Formula & Space group & Case & Theory & Remark & Principal component of A(¹⁷O) with the smallest absolute value [MHz] & ¹⁷O HFC principal value A$_{ii}$ (second largest in magnitude) [MHz] & Largest-magnitude principal value of the ¹⁷O hyperfine tensor [MHz] & Core-polarization contribution to the ¹⁷O isotropic hyperfine coupling constant [MHz] \\
\hline
baddeleyite (zirconia) & - & Ru-for-Zr substitution, charge +2, spin 1, about C1 symmetry, nucleus: O with 1 Ru at 1.90 Å and 2 Zr at 2.21 to 2.22 Å, 1.9 Å from the atom with the most spin & HSE06 & the ground state is unsure & -1.22 & 12.1 & -36.4 & 14.6 \\
monoclinic hafnium oxide & P2$_{1}$/c & Si-for-Hf substitution neighboring a W-for-Hf substitution, charge 0, spin 1, about C1 symmetry, nucleus: O with 1 W at 2.03 Å and 2 Hf at 2.03 to 2.12 Å, 2.03 Å from the atom with the most spin & HSE06 & - & 2.26 & -3.23 & 7.18 & 2.37 \\
corundum (alumina) & - & Mg-for-Al substitution neighboring a N-for-O substitution, charge -1, spin 1/2, about C1 symmetry, nucleus: O with 4 Al at 1.85 to 1.97 Å, 2.66 Å from the atom with the most spin & HSE06 & - & -7.27 & -7.28 & -21.2 & 3.42 \\